Computed values

Formula & Symmetry & Case & Functional & Remark & Result \\
\hline
wurtzite AlN co-doped with Li (12.5% of cation sites) and Hf (25% of cation sites) & - & stress-free, single Al₃₀Hf₁₂Li₆N₄₈ special quasirandom structure, lowest-barrier path found without constraints for polarization reversal in 48 formula units & r²SCAN+rVV10 & - & volume per cation at the transition state 22.25 Å³; (c/a)_TS 1.317; calculated VBM–CBM gap (at the transition state) 2.02 eV \\
β-Si₃N₄(0001) with surface densities of 6.0 nm⁻² for NH₂ and 6.0 nm⁻² for NH & - & band of the rock of NH2 bonded to Hf (one mode per cell) at the reacting site before the step N-H* + N-Hf(NH2)3* → (N)2Hf(NH2)2* + NH3 (earlier: HfCl4 binds at N-H and loses Cl as HCl, then NH3 replaces the grafted group's Cl with NH2, releasing HCl (three times)), cell covering 1.5 square nanometres & PBEsol & not checked against measurements; less sure, as it couples to atoms that were held; rough, from few k-points & IR intensity per cell summed over both in-plane directions 150 km/mol \\
gas-phase conversion of W(CH₃)₆ to W(CH₃)₅Cl via protonolysis by HCl with release of CH₄ & - & - & PBE0-D3(BJ)//ωB97X-D3(BJ) & the same calculation in ωB97M-V missed its lab check on transition metals' reaction enthalpies & molar reaction enthalpy Δ_rH at T = 298 K -156.5 kJ/mol \\
hydroxylated wurtzite ZnO(0001), with 5.6 bridging OH per nm² & - & reaction O-H* + Zn(iPr)2 → O-Zn(iPr)* + C3H8 (first ligand exchange), 1.08 nm² cell & r²SCAN+rVV10 & not checked against measurements; the polar slab has an unscreened field & adsorption energy before reaction, E(adsorbed) − E(separated) -1.35 eV; net reaction energy including product desorption, from separated reactants to separated products -1.73 eV; energy change from separated reactants to products still adsorbed on the surface -2.18 eV; desorption energy E_des (gaseous product) 0.45 eV \\
TiO₂ (anatase, 16 f.u.) with Zn on 1 of the Ti sites and F on 2 of the O sites & - & lowest-energy configuration found, relaxed to zero stress, space group P4̄m2, parent anatase axes with a ≤ b & LDA & the same calculation in PBEsol on the r2SCAN+rVV10 structure missed its lab check & electronic dielectric constant along a 6.39; high-frequency relative permittivity ε_∞ in the b direction 6.39; ε^∞_cc 6.05 \\
pristine tungsten (110) substrate & - & surface W atom (bonded to 10 W, and to C and Ru of the adsorbate; 0.1 Å above the adsorbate-free surface's top heavy atom) beside intact adsorbed RuCp2, surface coverage 0.88 nm⁻² & r²SCAN+rVV10 & partly dissociated, with a bond stretched by over 18% & shortest W-W bond distance 2.74 angstrom; longest W–W bond 3.20 angstrom; W(surface)-C(adsorbate) bond distance 2.78 angstrom; W(surface)-Ru(adsorbate) bond distance 2.89 angstrom \\
fluorinated m-ZrO₂(1̄11) with 18.0 F/nm² & - & ligand transfer F* + B(CH3)3 → CH3* + BF(CH3)2, which hands CH3 to a top Zr atom (originally bonded to 5 F and 3 O), simulation cell with a 1.33 nm² cross-section parallel to the surface & r²SCAN+rVV10 & not checked against measurements; the starting site has a lower form; the surface is metastable, as it has a lower form & E_ads of the reactant prior to reaction (more negative = stronger binding) -0.40 eV; reaction energy ΔE = E(separated products) − E(separated reactants) 0.72 eV; reaction energy with products still adsorbed, relative to the separated reactants 0.52 eV; desorption energy of the product molecule 0.20 eV \\
hydroxylated α-Al2O3(0001), with 15.3 bridging OH per nm² & - & gain peak (mostly the O-H stretch of hydrogen-bonded OH bonded to two Al; the higher in wavenumber of 2 such) in the infrared difference spectrum (after less before, reacting groups only, field normal to the surface, 20 cm-1 line width) of the step O-H* + Si(nPr)Cl3 → O-Si(nPr)Cl2* + HCl, 1.4 nm² cell & r²SCAN+rVV10 & not checked against measurements; the product may have lower forms & ΔI_IR gained per cell (equal-height single line) 120 km/mol \\
substitutional N on an O site with added H near the amorphous Al₂O₃/amorphous In₃GaZn₂O₈ interface & - & 2.4 angstroms inside the In₃GaZn₂O₈ (amorphous) from interface 1 & TASK & one site in one model; a metastable level in HSE06; the glass itself may hold the carrier; the passivant doesn't stay bonded at the defect; includes a wider rearrangement of the stack; the same calculation in HSE06 missed its lab check & +2/+1 CTL referenced to the VBM of amorphous In₃GaZn₂O₈ 0.25 eV \\
reaction H2* → 2 H* on Al-terminated θ-CuAl2(001) precovered with 4.8 N(CH3)2 per nm² & - & 1.46 nm² of surface per periodic cell & optB88-vdW//rev-vdW-DF2 & not checked against measurements; the surface itself rearranges; the search may have missed a lower arrangement of the layer & reaction energy with each species adsorbed separately -0.07 eV \\
alpha-quartz silicon(IV) oxide & - & (S(O) + F(O)) complex, charge 0, spin 1/2, about C1 symmetry, nucleus: S with 2 Si at 2.07 to 2.11 Å, part of the defect, 2.11 Å from the atom with the most spin & PBEsol on HSE06 geometries & this charge is never the stable one & ³³S quadrupolar coupling constant C_Q 20.5 MHz; Voronoi spin population of the atom 0.134 electrons \\
baddeleyite-type hafnium dioxide & - & (Ca(Hf) + C(O)) complex, charge -1, spin 1/2, on the O site with 3 Hf at a mean 2.08 Å, about C1 symmetry, nucleus: Hf with 6 O at 2.03 to 2.28 Å and 1 C at 2.22 Å, 2.22 Å from the atom with the most spin & HSE06 & the isotropic part lacks core polarization & ¹⁷⁷Hf Fermi contact hyperfine interaction -20.0 MHz; dipolar ¹⁷⁷Hf hyperfine coupling constant T (A∥ = a_iso + 2T) 1.36 MHz \\
gas-phase abstraction Cu(hfac)(vtms) + OH → Cu(Si(CH2)(CH3)2(CHCH2))(hfac) + H2O & - & hfac: hexafluoroacetylacetonate, vtms: vinyltrimethylsilane, SiC5H12 & ωB97M-V//ωB97X-D3(BJ) & - & κ_Eck at 100 °C for the highest-lying TS 1; κ_Eck at 200 °C for the highest-lying TS 1; κ_Eck at 300 °C for the highest-lying TS 1; κ_Eck at 400 °C for the highest-lying TS 1 \\
wurtzite GaN & P63mc & As on N's site next to interstitial H, charge 0, spin 1/2, about Cs symmetry, nucleus: N with 1 H at 1.06 Å and 3 Ga at 1.90 Å, 2.87 Å from the atom with the most spin & DD-PBE0 on HSE06 geometries & this charge is never the stable one & isotropic hyperfine parameter A_iso of ¹⁴N 59.4 MHz; axial part b of the ¹⁴N hyperfine interaction (A∥ = a_iso + 2b) 8.82 MHz; ¹⁴N NQCC 0.73 MHz; Voronoi spin population of the atom 0.150 electrons \\
vapor-phase ligand metathesis of AlH₂(C₂H₅) with SiH₄ giving AlH₃ and SiH₃CH₂CH₃ & - & - & ωB97X-D3(BJ) & - & Δ_rS(298 K, 1 bar) -3.9 J/(mol K); ZPE correction to ΔH_rxn 0.3 kJ/mol \\
TiN(111), with a full layer of NH in the places of the next N & - & surface Ti atom (bonded to 3 N, and to 2 F of the adsorbate; 0.9 Å above the adsorbate-free surface's top heavy atom) beside reacted SF6 (split into F4S (with no bond to the surface) and 2 × F (on Ti)), coverage 1.08 per nm² & r²SCAN ΔSCF on r²SCAN+rVV10 geometries & its lab check passed, but had no case like this; an idealized termination; its calibration, in a metal, may not carry over; other products may be lower & E_B(Ti 2p3/2) (E_F = 0, calibrated to one experimental line) 456.21 eV \\